First-principles data

O-deficient site (V_O) with added F close to the a-HfO2/a-SiO2 interface, 0.3 Å into the amorphous HfO2 from interface 1 | r2SCAN (remark: one site in one model; a lower structure may be missing; not checked against measurements) | F dissociation energy to interstitial F 4.8 Å into a-SiO2, E_F at the VBM of a-HfO2 3.54 eV
O-deficient site (V_O) with added F close to the a-La2O3/a-SiO2 interface, 0.3 Å into the amorphous SiO2 from interface 1 | HSE06 (remark: one site in one model; not checked against measurements) | F dissociation energy to interstitial F 4.8 Å into a-SiO2, E_F at the VBM of a-La2O3 3.41 eV | energy to release F to an interstitial site 4.8 Å into amorphous SiO2, Fermi level at mid-gap of amorphous La2O3 3.41 eV